Computed values

amorphous In-Ga-Zn-O (In:Ga:Zn = 1:3:2), O atom (bonded to 1 In, 1 Ga and 1 Zn at 1.92 to 2.05 Å), defect-free, quenched sample 7 by DFT-r2SCAN (remark: such values missed their lab check; a learned potential made the glass) => quadrupole coupling C_Q of ¹⁷O -3.96 MHz, field-gradient asymmetry η 0.80